Within RPBE//rev-vdW-DF2, CH3NH* dissociation into CH3* and NH* on Ru(0001) is found to have an activation barrier from the adsorbed reactant of 1.37 eV.

thermal ALD of Rh on Rh(111) from Rh(MeCp)(chd), then CH3CH2I, then H2 (doses: 10 Pa for 2 s then 100 Pa for 10 s then 100 Pa for 10 s, with 5 s purges, chd: 1,3-cyclohexadiene) was studied in a mean-field microkinetic model on r²SCAN+rVV10//rev-vdW-DF2 (worse than guessing on published processes) (remark: this model missed its lab check; the model has no sink for the precursor's carbon, so any that stays limits growth; no sign that the precursor is stable; the slab's lower magnetic state isn't used), where its highest temperature of the ALD window (scanned from 50 to 400 °C) equals 400 °C.

the loss of one H atom from adsorbed CCHCHCHCHC to the Ir(111) surface, leaving CCHCHCHCC* and H*, at an oxygen precoverage of 5.8 atoms per nm² (1.03 nm² cell) was studied in r²SCAN+rVV10//rev-vdW-DF2 (remark: not checked against measurements), where its reaction energy (each species adsorbed separately) equals 0.24 eV.

Within DFT (PBEsol), an adsorbed tungsten cluster of 6 atoms on clean AlN(10-10) (unreacted with the surface) (remark: the same calculation in r2SCAN+rVV10 missed its lab check; a larger cell may hold a lower, longer shape; the flat form isn't level) is found to have an energy of the heaped or upright form less the flat-lying form of 0.16 eV.